First-principles data

Calculations on BiAuO₂ (Cmcm, orthorhombic) with r2SCAN meta-GGA yield a formation energy of -0.6 eV per atom. With r2SCAN meta-GGA, we obtain for rock-salt SnAs (Fm-3m) a formation energy of 0.0 eV per atom. Calculations on Ca₂AgH₆ (I4/mmm, tetragonal) with r2SCAN meta-GGA yield a formation energy of -0.3 eV per atom. With r²SCAN+rVV10, we obtain for CrO(OH) (Pmn2₁, orthorhombic) a formation energy of -2.0 eV per atom. In experiments on Cr2O3(H2O) (phase not stated), the formation enthalpy is -358 kcal/mol (298 K). With r2SCAN meta-GGA, we obtain for Li₃VS₄ (Pmn2₁, orthorhombic) a formation energy of -1.2 eV per atom. Calculations on InOI (Pmmn) with HSE06+D3 yield a formation energy of -1.2 eV per atom. Calculations on InSnP (P3m1, trigonal) with r2SCAN meta-GGA yield a formation energy of -0.2 eV per atom. Calculations on LiNiN (P-6m2, hexagonal) with GGA-PBE yield a formation energy of -0.1 eV per atom. With r2SCAN meta-GGA, we obtain for SrZn₂ (P6/mmm, hexagonal) a formation energy of -0.2 eV per atom. With r2SCAN meta-GGA, we obtain for LaLuSc₂O₆ (Pmn2₁, orthorhombic) a formation energy of -3.8 eV per atom. With HSE06+D3, we obtain for BrCl (Cmcm, orthorhombic) a formation energy of -0.1 eV per atom. With r²SCAN+rVV10, we obtain for Ti₅Te₄ (I4/m, tetragonal) a formation energy of -0.8 eV per atom.